formula, symmetry, system, measured, theory, remark, VBM depth below vacuum [eV]
CaMgC4, Cm, "(010)-oriented surface, t_film = 3.7 Å", -, HSE06@PBE, -, 7.60
In2GaAs3, P3m1, "(11-20)-oriented surface, t_film = 8.4 Å", -, GGA-PBE, -, 4.91
ordered CdS0.8Se0.2, Imm2, "(100)-oriented surface, t_film = 6.2 Å", -, GGA-PBEsol, -, 5.82
HgSO4, -, "Al(Hg) in a sheet, sublattice concentration 1/4", -, HSE06@PBE, doubtful, 7.11
ordered In0.25Ga0.75Se, Cm, "two-dimensional crystal, 1-layer slab", -, PBE+D3(BJ), doubtful, 5.85
InI, Cmcm, "(001) surface, 11.7 Å film", -, BLYP, -, 4.91
Ge3SSeTe, Cm, "(010)-oriented surface, t_film = 4.0 Å", -, GGA-PBEsol, -, 4.83
Ga2O3, -, "(100) film, about 12 Å thick, with In for the outermost Ga", -, PBEsol+D3(BJ), -, 6.74
ordered Mg0.5Zn0.5O, P3m1, "(11-20)-oriented surface, t_film = 6.6 Å", -, GGA-PBE, -, 5.81
TiO2, Pnma, "(010)-oriented surface, t_film = 3.7 Å", TiO2 (phase not stated): ionisation energy = 7.3 eV, HSE, -, 8.90
ordered Hf0.5Zr0.5O2, P21, "(001)-oriented surface, t_film = 15.6 Å", -, WC, -, 4.25
WZ AlAs, -, "(10-10)-oriented surface, t_film = 10.5 Å", AlAs (F-43m): ionisation energy = 6 eV, rSCAN, -, 5.65